Simulation summary

According to HSE06+SOC, p-type carriers in Cs3IO5 (Cmcm) (remark: The holes are so heavy that they may hop rather than move in bands, which the calculation assumes) has a maximum power factor divided by relaxation time at room temperature of 4.4 ×10¹⁰ W/(m K² s), a maximum power factor divided by relaxation time at 600 K of 3.9 ×10¹⁰ W/(m K² s) and a maximum power factor divided by relaxation time at 900 K of 3.4 ×10¹⁰ W/(m K² s).

At the r²SCAN+SOC level, free carriers (electrons) in NaNbO2F2 (P2_1/c) shows a maximum power factor divided by relaxation time at room temperature of 22 ×10¹⁰ W/(m K² s), a maximum power factor divided by relaxation time at 600 K of 31 ×10¹⁰ W/(m K² s) and a maximum power factor divided by relaxation time at 900 K of 37 ×10¹⁰ W/(m K² s).

According to r²SCAN+SOC, free carriers (electrons) in Ag5(AsO4)F2 (Amm2) (remark: The undoped crystal's own electrons and holes change the coefficient by 10 μV/K or more up to 10¹⁹ per cm³ at 300 K, up to 10¹⁹ at 600 K and up to 10²⁰ at 900 K, and the second set's often at heavier doping and lower temperature too. Those values hang on the gap, and on giving electrons and holes the same relaxation time. r2SCAN usually makes a gap too narrow. HSE06 gives these bands a gap of 1.15 eV) has a (S²σ/τ)_max at room temperature subject to abs(S) ≥ 100 μV/K of 2.2 ×10¹⁰ W/(m K² s).

At the r²SCAN+SOC level, p-type carriers in potassium zinc hydride K2ZnH4 (Pnma) shows a maximum power factor divided by relaxation time at room temperature of 9.1 ×10¹⁰ W/(m K² s), a maximum power factor divided by relaxation time at 600 K of 14 ×10¹⁰ W/(m K² s) and a maximum power factor divided by relaxation time at 900 K of 17 ×10¹⁰ W/(m K² s).